{"compound": "GeS2", "system": "sheet, +3% uniaxial strain in its plane, at right angles to a shortest lattice vector", "method": "GGA-PBEsol", "strain energy per atom [meV/atom]": 7.630, "2D uniaxial stress σ (positive in tension) [N/m]": 2.190}
{"compound": "Sn₂GeTe₃", "space_group": "P3̄m1", "system": "under uniaxial strain of +2% in the [0001] direction", "method": "r2SCAN meta-GGA", "remark": "doubtful", "strain energy per atom [meV/atom]": 1.392}
{"compound": "ordered Mg₀.₅Cd₀.₅S₀.₅Se₀.₅", "space_group": "Pmm2", "system": "biaxially strained by -3% in the (001) plane, cell otherwise fixed", "method": "GGA-PBEsol", "strain energy per atom [meV/atom]": 17.63, "mean in-plane stress σ∥ (positive = tensile) [GPa]": -3.966}
{"compound": "MnFePdNi₅", "space_group": "Immm", "system": "(010)-plane biaxial strain: +2.4%", "method": "MACE-MPA-0 (machine-learned potential)", "strain energy per atom [meV/atom]": 15.37, "mean in-plane stress σ∥ (positive = tensile) [GPa]": 8.245}
{"compound": "HfSnS₂Se₂", "space_group": "P3m1", "system": "-2.25% uniaxial deformation along [112̄0], cell otherwise fixed", "method": "SevenNet-l3i5+D3(BJ) (machine-learned potential)", "strain energy per atom [meV/atom]": 4.198, "axial stress under uniaxial loading (tensile positive) [GPa]": -2.559}
{"compound": "KNbH₃", "space_group": "Pm3̄m", "system": "(111)-plane biaxial strain: -1%", "method": "PET-OMAD-S (machine-learned potential)", "strain energy per atom [meV/atom]": 0.446, "mean in-plane stress σ∥ (positive = tensile) [GPa]": -0.618}
{"compound": "GaBP₂", "space_group": "R3m", "system": "(0001)-plane biaxial strain: -4.5%", "method": "rev-vdW-DF2", "strain energy per atom [meV/atom]": 50.39, "mean in-plane stress σ∥ (positive = tensile) [GPa]": -11.70}
{"compound": "rutile SnO₂", "system": "under uniaxial strain of -0.8% in the [001] direction", "method": "GGA-PBEsol", "strain energy per atom [meV/atom]": 0.772, "axial stress under uniaxial loading (tensile positive) [GPa]": -2.491}
{"compound": "WMoO4", "space_group": "Cmmm", "system": "+1.5% uniaxial strain along [010]", "method": "GGA-PBEsol", "remark": "doubtful: it includes the strain energy of another functional's geometry", "strain energy per atom [meV/atom]": 10.08}
{"compound": "InGa₂Sb₃", "space_group": "Imm2", "system": "(001)-plane biaxial strain: +1%", "method": "PET-MAD-S 1.6 (machine-learned potential)", "strain energy per atom [meV/atom]": 1.314, "mean in-plane stress σ∥ (positive = tensile) [GPa]": 0.673}
{"compound": "Pt₃ZnO₆", "space_group": "Cmmm", "system": "under uniaxial strain of +1% in the [100] direction", "method": "GGA-PBEsol", "strain energy per atom [meV/atom]": 0.875, "axial stress under uniaxial loading (tensile positive) [GPa]": 2.689}
{"compound": "hexagonal MoP", "system": "(0001)-plane biaxial strain: +2.4%", "method": "SevenNet-l3i5 (machine-learned potential)", "strain energy per atom [meV/atom]": 14.44, "mean in-plane stress σ∥ (positive = tensile) [GPa]": 6.492}